Calculated properties

When the (10-10) surface of NaN3 (R-3m) (6.3 Å film) is calculated with HSE12s, the calculated direct band gap is 3.679 eV.